{"formula": "FeB-type HfSi", "sg": "Pnma", "case": "(100) surface, 3.4 Å film", "xc": "r²SCAN", "remark": "doubtful: it includes the strain energy of another functional's geometry", "surface energy [J m⁻²]": 2.53}
{"formula": "Nb2W3Mo2 (100)", "sg": "C2/m, No. 12", "case": "9.9 Å thick film", "xc": "DFT-LDA", "remark": "doubtful: the reference from which the result counts may be unsound", "surface energy [J m⁻²]": 3.53}
{"formula": "Ga2CO (11-20)", "sg": "P3m1, No. 156", "case": "6.7 Å thick film", "xc": "PBE+D3(BJ)", "remark": "doubtful: it includes the strain energy of another functional's geometry", "surface energy [J m⁻²]": 1.34}
{"formula": "aluminium nitride (AlN)", "sg": "F-43m, No. 216", "case": "(110) face, 4.6 Å thick film", "xc": "PBE+D3", "surface energy [J m⁻²]": 2.82}
{"formula": "InAlS3 (10-10)", "sg": "R-3, No. 148", "case": "7.3 Å thick film", "xc": "GGA-PBE", "surface energy [J m⁻²]": 0.17}
{"formula": "RuNi2Si6 (110)", "sg": "Immm, No. 71", "case": "9.5 Å thick film", "xc": "GGA-PBE", "surface energy [J m⁻²]": 1.18}
{"formula": "MnNiO2", "sg": "P4/mmm", "case": "(110) surface, 4.4 Å film", "xc": "DFT-LDA", "remark": "not the ground state; doubtful: it includes the strain energy of another functional's geometry", "surface energy [J m⁻²]": 1.16}
{"formula": "Ga2AlNAs2 (010)", "sg": "Imm2, No. 44", "case": "7.7 Å thick film", "xc": "MACE-MPA-0 (machine-learned potential)", "surface energy [J m⁻²]": 0.42}
{"formula": "AgBiAsI (11-20)", "sg": "R3m, No. 160", "case": "6.2 Å thick film", "xc": "r²SCAN", "surface energy [J m⁻²]": 0.33}
{"formula": "M'-yttrium orthotantalate (010)", "case": "10.8 Å thick film", "xc": "vdW-DF2", "remark": "doubtful: it includes the strain energy of another functional's geometry", "surface energy [J m⁻²]": 0.71}
{"formula": "ordered W0.2Mo0.8C (010)", "sg": "Amm2, No. 38", "case": "14.5 Å thick film", "xc": "MACE-MPA-0 (machine-learned potential)", "surface energy [J m⁻²]": 3.34}
{"formula": "titanium (Ti)", "sg": "Fm-3m, No. 225", "case": "(110) face, 11.5 Å thick film", "lab value": "Ti (phase not stated): mean surface energy 1.7 J/m² (high temperature, printed temperature unit doubtful)", "xc": "MEAM (force field)", "surface energy [J m⁻²]": 2.27}
{"formula": "titanium(II) sulfide (TiS)", "sg": "P-6m2, No. 187", "case": "(11-20) face, 11.2 Å thick film", "xc": "r²SCAN", "remark": "doubtful: it includes the strain energy of another functional's geometry", "surface energy [J m⁻²]": 1.87}
{"formula": "fluorite CdF2", "sg": "Fm-3m", "case": "(111) surface, 15.6 Å film", "xc": "PET-OMAD-S (machine-learned potential)", "surface energy [J m⁻²]": 0.40}
{"formula": "CdI2-type rhodium ditelluride (11-20)", "case": "9.8 Å thick film", "xc": "PET-OMat-S (machine-learned potential)", "surface energy [J m⁻²]": 0.72}
{"formula": "Pb4CdSTe4 (11-20)", "sg": "R3m, No. 160", "case": "4.4 Å thick film", "xc": "SCAN", "remark": "doubtful: it includes the strain energy of another functional's geometry", "surface energy [J m⁻²]": 0.19}
{"formula": "ilmenite nickel titanium oxide (0001)", "case": "13.6 Å thick film", "xc": "r²SCAN", "remark": "not the ground state; doubtful: it includes the strain energy of another functional's geometry", "surface energy [J m⁻²]": 1.94}
{"formula": "ordered Hf0.5Zr0.5O2 (100)", "sg": "Cmmm, No. 65", "case": "6.8 Å thick film", "xc": "r²SCAN", "surface energy [J m⁻²]": 0.96}
{"formula": "platinum (Pt)", "sg": "Fm-3m, No. 225", "case": "(001) face, 13.7 Å thick film", "lab value": "Pt (Fm-3m): mean surface energy 2.28 J/m² (solid at melting point)", "xc": "EAM (force field)", "surface energy [J m⁻²]": 1.65}
{"formula": "Mo2Pt3Pd (110)", "sg": "Pmm2, No. 25", "case": "4.5 Å thick film", "xc": "GGA-PBEsol", "surface energy [J m⁻²]": 2.16}
{"formula": "MoPt (001)", "sg": "Pmma, No. 51", "case": "14.7 Å thick film", "xc": "MEAM (force field)", "surface energy [J m⁻²]": 2.15}
{"formula": "L12 La3In (111)", "case": "11.7 Å thick film", "xc": "GGA-PBE", "surface energy [J m⁻²]": 0.74}
{"formula": "HfTa2Si6", "sg": "C222", "case": "(001) surface, 6.6 Å film", "xc": "r²SCAN", "surface energy [J m⁻²]": 2.47}
{"formula": "MgCd2O3", "sg": "P-3m1", "case": "(10-10) surface, 5.6 Å film", "xc": "PET-OMat-S (machine-learned potential)", "surface energy [J m⁻²]": 1.08}
{"formula": "GaBSb2", "sg": "R3m", "case": "(11-20) surface, 6.0 Å film", "xc": "SevenNet-0 (machine-learned potential)", "surface energy [J m⁻²]": 0.28}
{"formula": "ordered In0.5Ga0.5Sb (11-20)", "sg": "P3m1, No. 156", "case": "6.7 Å thick film", "xc": "GGA-PBEsol", "surface energy [J m⁻²]": 0.44}
{"formula": "Co2CdSi (110)", "sg": "P4/mmm, No. 123", "case": "3.9 Å thick film", "xc": "GGA-PBE", "surface energy [J m⁻²]": 1.65}
{"formula": "HfNbCN", "sg": "P4/mmm", "case": "(110) surface, 11.2 Å film", "xc": "PET-OMat-S (machine-learned potential)", "surface energy [J m⁻²]": 1.20}
{"formula": "Cd3HgZnTe5 (010)", "sg": "Cm, No. 8", "case": "9.1 Å thick film", "xc": "PET-OMat-S (machine-learned potential)", "surface energy [J m⁻²]": 0.17}
{"formula": "ScGaAl2P4 (110)", "sg": "P4/mmm, No. 123", "case": "12.9 Å thick film", "xc": "WC", "remark": "doubtful: it includes the strain energy of another functional's geometry", "surface energy [J m⁻²]": 0.67}
{"formula": "Ga3As2Sb (010)", "sg": "Imm2, No. 44", "case": "18.5 Å thick film", "xc": "PW91", "remark": "doubtful: it includes the strain energy of another functional's geometry", "surface energy [J m⁻²]": 0.59}
{"formula": "In5P4As", "sg": "R3m", "case": "(11-20) surface, 4.2 Å film", "xc": "MACE-MPA-0 (machine-learned potential)", "surface energy [J m⁻²]": 0.46}